At the DFT-r2SCAN level, one impact of a neutral 35 eV Ar atom on clean Ru(0001) (incidence along the surface normal, lateral distance 0.77 Å to an Ru at the top and 1.30 Å to an Ru 2.0 Å below the top, slab temperature 0 K, at peak projectile force) (remark: not checked against measurements; one trajectory, not a mean) shows a potential energy referenced to the undisturbed surface and a distant projectile of 20.91 eV.
At the r²SCAN+rVV10 on r²SCAN geometries level, one impact of a neutral 50 eV Ar atom on TiN(100) surface without adsorbates (perpendicular impact, aimed 0.63 Å laterally from a surface N at the very top and 1.49 Å from a Ti atom 0.2 Å beneath the top, 0 K slab, at the instant of greatest force on the projectile) (remark: not checked against measurements; one trajectory, not a mean) shows a potential energy referenced to the undisturbed surface and a distant projectile of 22.36 eV.
According to RPBE on r²SCAN geometries, one impact of a neutral 15 eV Ar atom on unpassivated a-Al2O3 (impacting along the normal, in-plane distances 0.79 Å from O (0.6 Å below the top) and 0.88 Å from Al (1.2 Å below the top), at 0 K, when the force on the projectile peaks) (remark: not checked against measurements; one trajectory, not a mean; a learned potential made the glass) has a potential energy referenced to the undisturbed surface and a distant projectile of 9.81 eV.
According to DFT-r2SCAN, one impact of a neutral 25 eV Xe atom on bare Cu(111) (incident along the normal, on a line that passes 0.71 Å from Cu at the top and 1.90 Å from Cu at the top, slab at 0 K, at the moment of the greatest force on the projectile) (remark: not checked against measurements; one trajectory, not a mean) has a potential energy referenced to the undisturbed surface and a distant projectile of 9.14 eV.
At the RPBE on r²SCAN geometries level, one impact of a neutral 25 eV Ar atom on clean Mo(110) (θ_i = 0° from the normal, aim point 0.1 Å off the topmost Mo, impact parameter b = 0.10 Å (top Mo) and 1.47 Å (Mo, 2.1 Å deep), T_slab = 0 K, at peak projectile force F_max) (remark: not checked against measurements; one trajectory, not a mean) shows a potential energy referenced to the undisturbed surface and a distant projectile of 19.25 eV.
According to RPBE on r²SCAN geometries, one impact of a neutral 50 eV Ar atom on α-quartz SiO2(0001) with 9.7 geminal silanols per nm², after adding 2.8 HF per nm² (incident along the normal, on a line that passes 1.49 Å from H 2.4 Å above the top and 1.65 Å from O 1.6 Å above the top, slab at 0 K, at the moment of the greatest force on the projectile) (remark: not checked against measurements; one trajectory, not a mean) has a potential energy referenced to the undisturbed surface and a distant projectile of 18.41 eV.
According to PBEsol on r²SCAN geometries, one impact of a neutral 5 eV H atom on bare MgO(100) (incident along the normal, aimed at a point 0.1 Å from the highest Mg atom, on a line that passes 0.10 Å from Mg at the top and 0.09 Å from O 2.1 Å below the top, slab at 0 K, at the moment of the greatest force on the projectile) (remark: not checked against measurements; one trajectory, not a mean) has a potential energy referenced to the undisturbed surface and a distant projectile of 4.63 eV.
According to r²SCAN+rVV10 on r²SCAN geometries, one impact of a neutral 25 eV Ne atom on Cl-passivated 2×1 Si(100) surface with each dimer atom capped by a single Cl (polar angle 0°, aim 0.1 Å from highest Si, trajectory clearing Cl at 1.9 Å above the top by 0.75 Å and Si at the top by 0.10 Å, T_slab = 0 K, at F_max on the projectile) (remark: not checked against measurements; one trajectory, not a mean) has a potential energy referenced to the undisturbed surface and a distant projectile of 12.16 eV.
At the DFT-r2SCAN level, one impact of a neutral 25 eV Ar atom on chlorinated m-HfO2(-111) with 2.3 singly coordinated and 6.9 bridging Cl per nm² (normal incidence, aimed at a point 0.1 Å from the middle of the widest gap between the top atoms, trajectory passing 0.14 Å from O 0.6 Å below the top and 1.89 Å from Hf 0.1 Å below the top, slab at 0 K, at peak force on the projectile) (remark: not checked against measurements; one trajectory, not a mean) shows a potential energy referenced to the undisturbed surface and a distant projectile of 12.51 eV.
According to RPBE on r²SCAN geometries, one impact of a neutral 25 eV N atom on β-Si3N4(0001) (clean, reconstructed surface) (impacting along the normal, in-plane distances 1.78 Å from N (0.8 Å below the top) and 0.46 Å from Si (1.9 Å below the top), at 0 K, when the force on the projectile peaks) (remark: not checked against measurements; one trajectory, not a mean) has a potential energy referenced to the undisturbed surface and a distant projectile of 16.19 eV.